Calculated properties

PBEsol predicts that a neutral O vacancy defect (Vac_O) in MgIrO4 (P2_1/c) has a total magnetic moment difference (cell with one vacancy minus perfect cell) of 1.15 μ_B.

G0W0 from r²SCAN gives BaSrLuBiO6 (Pc) a computed difference between the direct and fundamental G0W0 band gaps without excitonic effects of 0.29 eV.

r²SCAN, against HSE06's band edges predicts that the Br interstitial (Br_i) in enargite-type Cu3PSe4 has a donor ionisation energy (EC − ED) of 0.50 eV, an acceptor ionisation energy (EA − EV) of 1.06 eV and a deepest defect level measured from the nearest band edge of 0.50 eV.

r²SCAN gives YPaRh2 (P2_1/m) a mass per unit volume of 10.20 g/cm^3, an energy above the convex hull of competing phases of -25 meV atom⁻¹, a cohesive energy of 6.26 eV atom⁻¹ and a total DOS at the Fermi energy of 0.62 per eV per atom.